Simulation summary

HSE06 on r2SCAN geometries gives an added Ru atom in a-Zn2SiO4 (total charge 0, sample mean over the set of cells) (remark: not checked against measurements; a learned potential made the glass; charge or spin leaves the guest in some cells; an electronic state is unsure; may be too low, as a lower state was found) a diffusion barrier for 10 Å of travel starting at the global-minimum site of 2.92 eV.

rev-vdW-DF2 + harmonic transition-state theory gives inward diffusion of O at the Al-terminated RuAl(100) surface (1.4 O atoms/nm², from its most stable site up to 2.15 Å deep to that 2.15 to 4.3 Å deep) (remark: not checked against measurements) a log₁₀(k/s⁻¹) at 200 °C of 2.3, a log₁₀(k/s⁻¹) at 300 °C of 4.2 and a log₁₀(k/s⁻¹) at 400 °C of 5.5.